Simulation summary

Hg$_3$SeS$_2$ (100) surface in C2, #5; r2SCAN; surface formation energy: 0.16 J m⁻²
Bi$_{16}$Mg$_7$PtO$_{48}$ (100) surface in Fmmm, #69; r2SCAN; surface formation energy: 1.02 J m⁻²
MnSiO$_3$ (010) surface in C2/c, #15; r2SCAN+U; surface formation energy: 0.92 J m⁻²
YPt$_2$B (20$\bar{2}$3) surface in P6$_2$22, #180; r2SCAN; surface formation energy: 1.96 J m⁻²